First-principles data

r2SCAN run on a-InGaO (In:Ga = 1:5), Ga atom (bonded to 4 O; 3.12 Å from the defect) at an O vacancy with one H 4.1 Å away (charge +1; as H on metal; the missing O was bonded to 3 Ga; the metals nearest to the vacant site are Ga at 2.2 Å, Ga at 2.6 Å, Ga at 2.9 Å, Ga at 3.1 Å and Ga at 3.1 Å) (remark: not checked against measurements; a learned potential made the glass; without the cell's charged background, about 0.2 eV higher per unit of positive charge; with the core hole its sign may differ) finished: initial-state Ga 1s binding-energy shift (relative to its element's mean in the defect-free film) = 0.24 eV, initial-state Ga 1s binding-energy shift (relative to the same atom without the defect) = 0.21 eV
r2SCAN run on amorphous In-Ga-Zn oxide (In:Ga:Zn = 1:4:1), Ga atom (bonded to 5 O; to 4 O without the defect; 2.34 Å from the defect) at interstitial H (charge +1; as a hydroxyl; nearest metals Ga at 2.3 Å, Ga at 2.4 Å, Ga at 2.7 Å, Ga at 3.0 Å and Ga at 3.0 Å) (remark: not checked against measurements; a learned potential made the glass; without the cell's charged background, about 0.2 eV higher per unit of positive charge; with the core hole its sign may differ) finished: initial-state Ga 1s binding-energy shift (relative to its element's mean in the defect-free film) = 0.26 eV, initial-state Ga 1s binding-energy shift (relative to the same atom without the defect) = 0.19 eV
r2SCAN run on a-GaZnO (Ga:Zn = 2:1), Ga atom (bonded to 5 O; 3.51 Å from the defect) at an O vacancy holding two H (charge +2; as one H on metal and a hydroxyl; the missing O was bonded to 2 Ga and 2 Zn; nearest metals Ga at 1.9 Å, Zn at 1.9 Å, Ga at 2.4 Å, Zn at 2.5 Å and Zn at 3.3 Å) (remark: not checked against measurements; a learned potential made the glass; without the cell's charged background, about 0.2 eV higher per unit of positive charge; with the core hole its sign may differ) finished: initial-state Ga 1s binding-energy shift (relative to its element's mean in the defect-free film) = -0.12 eV, initial-state Ga 1s binding-energy shift (relative to the same atom without the defect) = 0.22 eV
r2SCAN run on a-GaZnO (Ga:Zn = 5:1), Ga atom (bonded to 4 O and 1 H; to 4 O without the defect; 1.74 Å from the defect) at an O vacancy with two H 2.7 and 4.2 Å away (charge +2; as one H on metal and a hydroxyl; the missing O was bonded to 3 Ga; the metals nearest to the vacant site are Ga at 2.0 Å, Ga at 2.1 Å, Ga at 2.4 Å, Ga at 2.8 Å and Ga at 3.4 Å) (remark: not checked against measurements; a learned potential made the glass; without the cell's charged background, about 0.2 eV higher per unit of positive charge; with the core hole its sign may differ) finished: initial-state Ga 1s binding-energy shift (relative to its element's mean in the defect-free film) = 0.27 eV, initial-state Ga 1s binding-energy shift (relative to the same atom without the defect) = 0.14 eV
r2SCAN run on a-In–Ga–Zn–O with cation ratio In:Ga:Zn = 2:3:1, Ga atom (with a share of the trapped electrons; neighbours O at 1.84, 1.88 and 1.88 Å; nearest metal In at 2.51 Å; 3.6 Å from the defect) at interstitial H (charge -1; as a hydroxyl; nearest metals Zn at 2.3 Å, Zn at 2.4 Å, In at 2.6 Å, Ga at 2.6 Å and Ga at 2.7 Å) (remark: not checked against measurements; a learned potential made the glass; metals trap two of the electrons, and in HSE06 such forms are almost never as stable as charge +1; includes a lasting rearrangement of the glass; without the cell's charged background, about 0.2 eV higher per unit of positive charge; with the core hole its sign may differ) finished: initial-state Ga 1s binding-energy shift (relative to its element's mean in the defect-free film) = -0.28 eV, initial-state Ga 1s binding-energy shift (relative to the same atom without the defect) = 0.16 eV
r2SCAN run on Ga2O3 in the amorphous state, Ga atom (bonded to 4 O and 1 H; to 5 O without the defect; 2.02 Å from the defect) at an O vacancy holding one H (charge +1; as H on metal; the missing O was bonded to 3 Ga; nearest metals Ga at 2.0 Å, Ga at 2.0 Å, Ga at 2.2 Å, Ga at 3.1 Å and Ga at 3.3 Å) (remark: not checked against measurements; a learned potential made the glass; without the cell's charged background, about 0.2 eV higher per unit of positive charge; with the core hole its sign may differ) finished: initial-state Ga 1s binding-energy shift (relative to its element's mean in the defect-free film) = 0.58 eV, initial-state Ga 1s binding-energy shift (relative to the same atom without the defect) = 0.69 eV
r2SCAN run on amorphous Ga-Zn oxide (Ga:Zn = 1:1), Ga atom (bonded to 4 O; 3.77 Å from the defect) at an O vacancy (charge +2; the missing O was bonded to 2 Ga and 2 Zn; nearest metals Ga at 1.8 Å, Ga at 2.0 Å, Zn at 2.1 Å, Zn at 2.6 Å and Zn at 3.4 Å) (remark: not checked against measurements; a learned potential made the glass; without the cell's charged background, about 0.2 eV higher per unit of positive charge; with the core hole its sign may differ) finished: initial-state Ga 1s binding-energy shift (relative to its element's mean in the defect-free film) = 0.24 eV, initial-state Ga 1s binding-energy shift (relative to the same atom without the defect) = 0.32 eV
r2SCAN run on amorphous In-Ga-Zn oxide (In:Ga:Zn = 1:3:2), Ga atom (bonded to 4 O; 3.13 Å from the defect) at interstitial H (charge -1; as H on metal; nearest metals Ga at 1.8 Å, Zn at 1.8 Å, Zn at 2.8 Å, In at 2.9 Å and Ga at 3.1 Å) (remark: not checked against measurements; a learned potential made the glass; usually not the lowest form at this charge; without the cell's charged background, about 0.2 eV higher per unit of positive charge; with the core hole its sign may differ) finished: initial-state Ga 1s binding-energy shift (relative to its element's mean in the defect-free film) = -0.38 eV, initial-state Ga 1s binding-energy shift (relative to the same atom without the defect) = -0.03 eV
r2SCAN run on a-In–Ga–Zn–O with cation ratio In:Ga:Zn = 3:2:1, Ga atom (neighbours O at 1.87, 1.88, 1.90, 1.91 and 2.15 Å; nearest metal Zn at 3.02 Å), pristine, quenched model 6 (remark: not checked against measurements; a learned potential made the glass) finished: initial-state Ga 1s binding-energy shift (relative to its element's mean in the defect-free film) = -0.10 eV
r2SCAN run on a-In–Ga–Zn–O with cation ratio In:Ga:Zn = 1:2:1, Ga atom (bonded to 4 O; 2.83 Å from the defect) at an O vacancy (charge 0; the missing O was bonded to 2 Ga and 1 Zn; nearest metals Zn at 1.6 Å, Ga at 1.7 Å, Ga at 2.3 Å, Ga at 2.8 Å and Zn at 3.7 Å) (remark: not checked against measurements; a learned potential made the glass; with the core hole its sign may differ) finished: initial-state Ga 1s binding-energy shift (relative to its element's mean in the defect-free film) = -0.07 eV, initial-state Ga 1s binding-energy shift (relative to the same atom without the defect) = -0.02 eV
r2SCAN run on amorphous InGaZnO4 of low density (5.53 g/cm³), Ga atom (bonded to 4 O; 3.05 Å from the defect) at an O vacancy with one H 4.3 Å away (charge +1; as H on metal; the missing O was bonded to 3 Ga and 1 Zn; the metals nearest to the vacant site are Ga at 2.1 Å, Zn at 2.2 Å, Ga at 2.4 Å, Ga at 2.5 Å and Ga at 3.1 Å) (remark: not checked against measurements; a learned potential made the glass; the structure isn't a minimum in HSE06; without the cell's charged background, about 0.2 eV higher per unit of positive charge; with the core hole its sign may differ) finished: initial-state Ga 1s binding-energy shift (relative to its element's mean in the defect-free film) = 0.28 eV, initial-state Ga 1s binding-energy shift (relative to the same atom without the defect) = 0.15 eV
r2SCAN run on amorphous In-Ga-Zn oxide (In:Ga:Zn = 2:1:1), Ga atom (bonded to 5 O; 3.05 Å from the defect) at two interstitial H from a split H2 (charge 0; as one H on metal and a hydroxyl; the metals nearest to either H are In at 1.7 Å, Zn at 2.5 Å, Ga at 2.6 Å, In at 2.6 Å and Ga at 3.0 Å) (remark: not checked against measurements; a learned potential made the glass; the structure isn't a minimum in HSE06; with the core hole its sign may differ) finished: initial-state Ga 1s binding-energy shift (relative to its element's mean in the defect-free film) = -0.06 eV, initial-state Ga 1s binding-energy shift (relative to the same atom without the defect) = -0.03 eV